Computed values

PBEsol ΔSCF on r²SCAN geometries run on β-Ga2O3 (space group C2/m), Li on Ga's site next to N on O's site, charge +3, on the O site with 3 Ga at 1.84 to 1.94 Å and the Ga site with 4 O at 1.84 to 1.87 Å, atom: Li with 4 O at 1.73 to 1.96 Å, 2 Ga at 2.35 to 2.57 Å and 1 N at 2.36 Å, part of the defect (remark: such values missed their lab check, which had only other elements) finished: Li 1s core-level shift with respect to Li_Ga in the -2 charge state = 2.39 eV
r²SCAN+rVV10 run on amorphous Sc2O3, one Kr atom, at one cell's bottleneck, in a ring of 5 Sc and 5 O atoms, centred 1.16 Å from the nearest atom of the undisturbed glass, closest contact Kr to O 2.52 Å (remark: a learned potential made the glass; bonds of the glass change; a lower path may be missing) finished: hop length = 3.2 angstrom, largest shift in position of a glass atom from before to after the hop = 0.6 angstrom, barrier height of that single hop above the higher of its two minima, at coarser numerical settings = 0.37 eV, single-jump Ea from the more stable side (coarser settings) = 1.32 eV
binary-encounter-Bethe (BEB) theory on G0W0 levels//ωB97X-D3(BJ) run on gaseous RhBr(CO)3, name: bromotricarbonylrhodium (remark: not checked against measurements) finished: electron-impact total ionization cross section (TICS) at 10 eV = 0.310 Å², electron-impact total ionization cross section (TICS) at 12 eV = 1.55 Å², electron-impact total ionization cross section (TICS) at 15 eV = 3.69 Å², electron-impact total ionization cross section (TICS) at 20 eV = 7.19 Å², electron-impact total ionization cross section (TICS) at 30 eV = 12.9 Å², electron-impact total ionization cross section (TICS) at 50 eV = 17.7 Å²
PBEsol on HSE06 geometries run on ferroelectric orthorhombic HfO2, titanium-carbon pair (Ti(Hf)–C(O)), charge -1, spin 1/2, on the O site with 3 Hf at a mean 2.10 Å, about C1 symmetry, nucleus: O with 3 Hf at 2.04 to 2.13 Å, 2.92 Å from the atom with the most spin (remark: this charge is never the stable one; the electron may be partly the host's own) finished: isotropic part of the ¹⁷O hyperfine tensor = -7.31 MHz, ¹⁷O dipolar hyperfine coupling T (A∥ = a_iso + 2T) = -2.66 MHz, eQV_zz/h at the ¹⁷O nucleus = 1.60 MHz, atomic spin population (Voronoi partitioning) = 0.017 electrons
HSE06//r²SCAN+rVV10 run on initially bare rutile GeO2(110), after replacing 1.9 O per nm² by S, 1.07 nm² cell (remark: sensitive to the slab's thickness) finished: highest occupied energy level in the top half of the slab with respect to vacuum = -7.64 eV, lowest unoccupied state in the upper half of the slab, referenced to the vacuum level = -5.57 eV
HSE06 ΔSCF on r²SCAN+rVV10 geometries run on hydroxylated hexagonal La2O3(0001) (10.0 OH/nm²), F atom (bonded to La of the surface; accepting 3 H bonds from O) of reacted XeF2 (split into Xe (with no bond to the surface) and 2 × F (on La)), adsorbate coverage of 0.83 per nm² (remark: not checked against measurements; one of several forms of this termination; the surface is metastable, as it has a lower form; other products may be lower; a little less sure, as it converged slowly) finished: F 1s BE shift (reference: F attached to Xe in XeF2 vapor) = -4.80 eV
DFT (r2SCAN) run on pristine TiN(100), one impact of a neutral 25 eV Ar atom, normal incidence, aimed 0.1 Å from the highest atom (N), path passing 0.10 Å from N at the top and 0.10 Å from Ti 2.2 Å below the top, slab at 0 K, at peak force on the projectile (remark: not checked against measurements; one trajectory, not a mean) finished: P.E. w.r.t. the resting slab and a non-interacting projectile = 9.95 eV
LAK on r²SCAN geometries run on amorphous indium gallium zinc oxide with an atomic ratio of In:Ga:Zn = 5:1:3, H atom (of a hydroxyl; nearest O at 1.002 and 1.67 Å; its O has Zn at 2.09 Å (which has 5 O), In at 2.13 Å (5 O), In at 2.49 Å (5 O)) at interstitial H (charge -1; as a hydroxyl; nearest metals Zn at 2.3 Å, Zn at 2.4 Å, In at 2.5 Å, Zn at 2.7 Å and Ga at 2.8 Å) (remark: such values missed their lab check, which had only other elements; a learned potential made the glass; the structure isn't a minimum in HSE06; it may ionize in a larger cell; metals trap two of the electrons, and in HSE06 such forms are almost never as stable as charge +1; includes a lasting rearrangement of the glass) finished: C_Q (e²qQ/h) of ²H = 0.184 MHz, electric field gradient asymmetry parameter = 0.10
ωB97M-V/C-PCM//B3LYP-D4 run on wet-etch step in which OH⁻ cleaves the Si-O bond of Si(GeH3)3-OH, a cluster representing SiGe, in aqueous solution, 3 extra explicit H2O, [etchant] = 1 M, associative pathway (remark: this method missed its lab check; the change with temperature is unreliable) finished: per-bond log10 TST rate (rate in s⁻¹) for 1 M etchant at T = 80 °C = 5.2
hybrid DFT (HSE06) run on m-ZrO2, silicon-silicon pair (Si(Zr)–Si(Zr)), lowest-energy configuration for each charge state (remark: not checked against measurements) finished: hydrostatic strain-induced shift in formation energy for charge state q = 0 at ΔV/V = -1.5% = -141 meV, hydrostatic strain-induced shift in formation energy for charge state q = 0 at ΔV/V = +1.5% = 134 meV, ΔE_form (-2% biaxial strain, (001) plane, q = 0) = -919 meV, ΔE_form (+2% biaxial strain, (001) plane, q = 0) = 525 meV, ΔE^f (q = 0, σ ∥ [100], ε = -1%) = -133 meV, ΔE^f (q = 0, σ ∥ [100], ε = +1%) = 136 meV
PW6B95-D3(BJ)//ωB97X-D3(BJ) run on gaseous Ir(CH3N(CH3)NH)Cl2 (remark: strong spin-orbit coupling is left out) finished: triplet energy relative to the singlet state = 19.0 kJ mol⁻¹
HISS run on Si, zinc-selenium pair (Zn(Si)–Se(Si)), spin-polarized, total moment 1 μB at charge state +1 and 0 μB at charge state 0 (remark: the carrier changes its orbital on the way; such barriers missed their lab check, and real ones can be far lower) finished: Marcus-theory energy barrier to electron capture, initial charge +1 = 1.80 eV, Marcus activation energy for hole capture by the defect in charge state 0 = 0.00 eV